Computed values

[ωB97M-V/SMD//B3LYP-D4] breaking of the Si-O bond in a cluster model of SiO2, SiF3-OSi(OH)3, on reaction with H3PO4 in the aqueous phase, 6 added explicit waters, c(etchant) = 1 mol/L, along the associative path (remark: this method missed its lab check): electronic energy of the fourth transition state relative to the separated reactants (Si-O breaks and H transfer) = -38.8 kJ/mol, electronic energy of the post-reactive complex measured from the reactants at infinite separation = -62.1 kJ mol⁻¹